PBEsol predicts that InGa$_7$As$_7$Se (space group P1) (dopant pair: middle) has a pair interaction energy (negative = attractive) of 0.166 eV.
PET-OMAD-S (machine-learned potential) gives AlSi$_5$Ge$_6$ (space group Cm) (large pair separation) a pair interaction energy (negative = attractive) of 0.317 eV.
SevenNet-0 (machine-learned potential) predicts that Li$_8$BC$_7$ (space group Fmm2) (near pair) has a pair interaction energy (negative = attractive) of -0.158 eV.
PBEsol+D3 gives Mg$_9$Te$_8$S (space group Cm) (near pair) (remark: doubtful: it includes the strain energy of another functional's geometry) a pair interaction energy (negative = attractive) of -0.002 eV.
PBE+D3(BJ) predicts that Zr$_2$Mo$_2$S$_7$Br (space group P3m1) (dopant pair: middle) has a pair interaction energy (negative = attractive) of 1.167 eV.
AM05 predicts that Li8I7Br (space group Fmmm) (close pair) (remark: doubtful: it includes the strain energy of another functional's geometry) has a pair interaction energy (negative = attractive) of -0.018 eV.
r2SCAN+rVV10 predicts that Al$_2$B$_{12}$CN$_{13}$ (space group P1) (large pair separation) (remark: doubtful: it includes the strain energy of another functional's geometry) has a pair interaction energy (negative = attractive) of -0.517 eV.
PBEsol gives GeSn3PO7 (space group Pmm2) (middle pair) (remark: doubtful: it includes the strain energy of another functional's geometry) a pair interaction energy (negative = attractive) of -1.473 eV.
r2SCAN+D3(BJ) predicts that Hf$_2$Sn$_6$PS$_{15}$ (space group C2/m) (dopant pair: middle) (remark: doubtful: it includes the strain energy of another functional's geometry) has a pair interaction energy (negative = attractive) of -0.072 eV.
rev-vdW-DF2 predicts that Sr6Si4Sb7Se (space group P1) (close pair) (remark: doubtful: it includes the strain energy of another functional's geometry) has a pair interaction energy (negative = attractive) of 0.749 eV.
r2SCAN gives Ge$_2$AlSi$_{13}$ (space group P1) (dopant pair: middle) a pair interaction energy (negative = attractive) of -0.030 eV.
PBE+D3(BJ) predicts that Sn$_2$Pt$_2$SbS$_7$ (space group P3m1) (large pair separation) (remark: doubtful) has a pair interaction energy (negative = attractive) of 0.859 eV.